Simulation summary

EuCo3O6 in C2/m was studied in r²SCAN+U, where its density of electronic states at ε$_{F}$ equals 0.22 per eV per atom.